| Formula | Case | Theory | Remark | Hf 4f7/2 core-level binding energy (CLBE, from the surface's pre-adsorption vacuum level, aligned to one measured peak) [eV] |
|---|---|---|---|---|
| bare monoclinic-phase HfO2 (-111) substrate | surface Hf atom (bonded to 6 O, and to N of the adsorbate; 1.2 Å below the adsorbate-free surface's top heavy atom) beside reacted SiH2(NHtBu)2 (split into C4H12NSi (on Hf and O) and C4H10N (on Hf)), coverage 0.76 per nm² | PBEsol ΔSCF on r²SCAN+rVV10 geometries | its lab check passed, but had no case like this; its calibration, in a metal, may not carry over; other products may be lower; less sure for a transition metal in a compound | 20.81 |